## MeCHO adsorbed on Mo(110), with half a layer of O in threefold hollows (2×1), coverage 0.89 per nm², intact
rev-vdW-DF2 results
shortest bond from adsorbate O to surface Mo: 2.06 Å

## Hf(OtBu)4 adsorbed on bare β-Mo2N(001), coverage 0.69 per nm², intact
rev-vdW-DF2 results
remark: the surface is metastable, as it has a lower form
shortest bond from adsorbate O to surface Mo: 2.20 Å